{"compound": "Se5SnY2", "space_group": "P21/m, No. 11", "method": "r2SCAN+rVV10", "theoretical band gap [eV]": 0.0}
{"compound": "Si", "space_group": "C2/m, No. 12", "method": "r2SCAN meta-GGA", "energy of formation [eV/atom]": 0.1}
{"compound": "Be4Fe2NiSi2", "space_group": "Fddd, No. 70", "method": "HSE06 hybrid DFT", "theoretical least direct gap [eV]": 1.01}
{"compound": "AgBiP2Se6", "space_group": "R3, No. 146", "method": "optB86b-vdW", "density [g/cm³]": 5.56}
{"compound": "EuRhSi", "space_group": "P4/nmm", "method": "r2SCAN meta-GGA", "density [g/cm³]": 7.69, "energy above competing phases [meV/atom]": -26, "cohesive energy [eV/atom]": 5.02, "states at Fermi level [per eV per atom]": 0.50}
{"compound": "In3Zr", "space_group": "I4/mmm, No. 139", "method": "r2SCAN meta-GGA", "bulk modulus [GPa]": 85}
{"compound": "B4TiZr", "space_group": "Pmmm, No. 47", "method": "r2SCAN meta-GGA", "energy of formation [eV/atom]": -1.0}
{"compound": "BaLiP2Sc", "space_group": "I-4m2, No. 119", "method": "HSEsol", "energy of formation [eV/atom]": -1.3}
{"compound": "Ir4Mn3Rh", "space_group": "Cmmm, No. 65", "system": "transition: Curie", "method": "PBE force theorem, Monte Carlo", "Curie temperature by the force theorem [K]": 797}
{"compound": "F6NaRb2Zr", "space_group": "I4/mmm, No. 139", "method": "r2SCAN meta-GGA", "energy of formation [eV/atom]": -3.3}
{"compound": "Mn7Rh3", "space_group": "Cmmm", "method": "r2SCAN meta-GGA", "energy of formation [eV/atom]": -0.4}
{"compound": "Co3Ir2MnTa2", "space_group": "Fmmm, No. 69", "method": "r2SCAN with spin-orbit coupling, self-consistent", "self-consistent anisotropy constant K in r2SCAN [MJ/m³]": 2.65, "self-consistent anisotropy energy per magnetic atom in r2SCAN [meV]": 0.445}
{"compound": "As2Ca2Mn", "space_group": "Cmc21, No. 36", "method": "r2SCAN meta-GGA", "volume [Å³/atom]": 24}
{"compound": "GeLi5N3", "space_group": "Pmmn, No. 59", "method": "r2SCAN+rVV10", "energy of formation [eV/atom]": -0.6}
{"compound": "K3O8P2Sm", "space_group": "P21/m, No. 11", "method": "r2SCAN0", "energy of formation [eV/atom]": -2.9}
{"compound": "VReCl6", "space_group": "P-31m", "method": "r2SCAN+U", "theoretical band gap [eV]": 1.0}